formula	symmetry	method	remark	result
Be4TeO3	Amm2	TM	-	reflectivity at 589 nm 17.39 %; index of refraction at 589 nm 2.412; k (589 nm) 0.191; index of refraction at 193 nm 2.033; k (193 nm) 1.519
B5N3As2	Imm2	mBEEF	-	reflectivity at 589 nm 22.07 %; k (589 nm) 0.030; index of refraction at 193 nm 3.442; k (193 nm) 1.516
CaNbO3	R-3c	PBEsol	doubtful: two programs disagree under PBEsol	reflectivity at 589 nm 3.189 %; index of refraction at 589 nm 0.933; k (589 nm) 0.344
PtAl	P4/nmm	r2SCAN	-	reflectivity at 589 nm 58.87 %; index of refraction at 589 nm 1.647; k (589 nm) 3.002; k (193 nm) 1.784
SrMg2Bi2	I4/mmm	PBEsol+D3(BJ)	-	reflectivity at 589 nm 50.15 %; index of refraction at 589 nm 4.783; k (589 nm) 2.221; index of refraction at 193 nm 0.632; k (193 nm) 2.031